CoPd (space group Pmma), (001)-plane biaxial strain: +3% / PBEsol+DMFT / max. instantaneous d moment 1.939 Bohr magnetons